Formula	Space group	System	Functional	Remark	Result
amorphous In-Ga-Zn oxide (In:Ga:Zn = 2:3:1)	-	metal atom (of those within 4 Å) whose 1s level changes most at interstitial H (charge +1)	HSE06 on r2SCAN geometries	such values missed their lab check; a learned potential made the glass; some sites include a lasting rearrangement of the glass	size of the quadrupole coupling C_Q of ⁷¹Ga (mean over 20 sites where that is Ga) 18.5 MHz; size of the quadrupole coupling C_Q of ⁷¹Ga (lowest of 20 sites where that is Ga) 5.0 MHz; size of the quadrupole coupling C_Q of ⁷¹Ga (highest of 20 sites where that is Ga) 36.0 MHz; scatter (1σ) of the size of the quadrupole coupling C_Q of ⁷¹Ga (over 20 sites where that is Ga) 7.0 MHz; size of the quadrupole coupling C_Q of ⁷¹Ga (mean over the 16 sites where it's bonded to 4 O) 20.0 MHz; size of the quadrupole coupling C_Q of ⁷¹Ga (mean over the 3 sites where it's bonded to 5 O) 9.9 MHz
amorphous 3:1:1 indium-gallium-zinc oxide	-	O atom (bonded to 2 In and 2 Ga at 1.84 to 2.64 Å), quenched structure 8, no defects	HSE06 on r2SCAN geometries	such values missed their lab check; a learned potential made the glass	quadrupole coupling C_Q of ¹⁷O 4.88 MHz
indium zinc oxide (amorphous, 1 In per 2 Zn)	-	O atom (bonded to 4 Zn; 3.98 Å from the defect) at interstitial H (charge -1; as H on metal; nearest metals Zn at 1.6 Å, In at 2.2 Å, Zn at 2.4 Å, Zn at 3.1 Å and In at 3.3 Å)	r2SCAN	not checked against measurements; a learned potential made the glass; usually not the lowest form at this charge; without the cell's charged background, about 0.2 eV higher per unit of positive charge; with the core hole its sign may differ	initial-state O 1s binding-energy shift (relative to its element's mean in the defect-free film) -0.06 eV; initial-state O 1s binding-energy shift (relative to the same atom without the defect) -0.11 eV
Nb5B6	Cmmm	(100) top surface, current along [001], single crystal with fully diffuse surfaces, with the a axis shorter than b	r2SCAN + a Boltzmann size-effect model	not checked against measurements; its bulk resistivity comes from a calculation that missed its lab check	thin-film resistivity at 295 K (5 nm thick) 30.8 μΩ cm; thin-film resistivity at 295 K (10 nm thick) 22.4 μΩ cm; thin-film resistivity at 295 K (20 nm thick) 17.9 μΩ cm
hydroxylated α-cristobalite SiO<sub>2</sub>(101) (single silanols, 4.9 OH/nm²)	-	reaction Mg-O-H* + TiCl4 → Mg-O-TiCl3* + HCl (next cycle's ligand exchange; following O-H* + MgCp2 → O-Mg(C5H5)* + CpH and then O-Mg(C5H5)* + H2O → O-Mg(OH)* + CpH; the grafted Mg is bonded to two O and one OH of the surface), A<sub>cell</sub> = 1.63 nm²	rev-vdW-DF2//r2SCAN+rVV10	r2SCAN+rVV10 missed its lab check on barriers; the reference surface relaxed to a lower form; the starting fragment isn't quite the equation's	transition-state energy (relative to the separated reactants) -0.46 eV; reverse barrier (from the adsorbed products) 0.28 eV
4H-SiC	P6<sub>3</sub>mc	complex formed by a F dopant on a C site and a C vacancy, C h site and C k site, spin polarization 1 μB at q=+2, 0 μB at q=+1, metastable atomic arrangement at q=+2	HISS	it has rearranged away from the named sites; such barriers missed their lab check, and real ones can be far lower	Marcus capture barrier (electron capture at charge +2) 1.32 eV; Marcus capture barrier (hole capture at charge +1) 0.03 eV
Ca-Hf co-doped wurtzite GaN with 16.7% Ca and 16.7% Hf on the cation sites	-	Ga<sub>32</sub>Ca<sub>8</sub>Hf<sub>8</sub>N<sub>48</sub> SQS (one configuration), (0001) film strained biaxially by 0%, homogeneous +P to -P or reverse switching through the layered hexagonal structure	HSE06 on r2SCAN+rVV10 geometries	-	calculated band gap (at the transition state) 2.6 eV
hydroxylated monoclinic HfO2(001), with 7.6 bridging OH per nm²	-	surface O atom (bonded to H and 2 Hf, and to Al of the adsorbate; 0.1 Å above the adsorbate-free surface's top heavy atom) beside the adsorbed product of the step O-H* + AlCl3 → O-AlCl2* + HCl, coverage 0.95 per nm²	r2SCAN ΔSCF on r2SCAN+rVV10 geometries	its lab check passed, but had no case like this; the product may have lower forms	core-level O 1s binding energy (from the vacuum level of the adsorbate-free surface, calibrated to one measured line) 537.42 eV; core-level O 1s binding-energy shift (relative to the substrate's own line) 2.12 eV; initial-state part of the O 1s shift (relative to the substrate's own line) 0.92 eV; final-state (screening) part of the O 1s shift (relative to the substrate's own line) 1.20 eV
interstitial H near the interface of amorphous La2O3 on amorphous SiO2	-	3.5 Å into the amorphous SiO2 from interface 2, bonded to 1 O at charge +1, bonded to 1 Si at charge -1	r2SCAN	one site in one model; not converged with the cell's size; its depth differs with its charge; the same calculation in HSE06 missed its lab check	transition level above valence band of amorphous La2O3 (+1/-1) 2.40 eV
ferroelectric orthorhombic ZrO<sub>2</sub> (space group Pca21) with 1.56% of the anion sites occupied by N and 1.56% by H	-	no applied stress, Zr<sub>32</sub>O<sub>62</sub>NH supercell, polarity inversion in 32 f.u. via the lowest-energy unconstrained route found	PBEsol	not checked against measurements; its saddle is one of uniform reversal	switching barrier 37.2 meV per formula unit
clean bixbyite In<sub>2</sub>O<sub>3</sub>(111) surface	-	Cl atom (in Cl3Si; bonded to Si; Cl-Si 2.10 Å) of reacted SiCl4 (split into Cl3Si (on O) and Cl (on In)), surface concentration Γ = 0.56 nm⁻²	HSE06 ΔSCF on r2SCAN+rVV10 geometries	not checked against measurements; other products may be lower	core-level Cl 2p3/2 binding-energy shift (relative to Cl bonded to Si in gaseous SiCl4) -0.89 eV
c-Si	-	complex formed by Pt at a substitutional site and an interstitial C atom, total magnetic moment 1 μB for q = +1 and 0 μB for q = 0, metastable configuration at q = +1	DD-r2SCAN	the same atoms are lower as another defect; the spin is unsure; such values missed their lab check	emission width at 0 K (electron capture at charge +1) 0.10 eV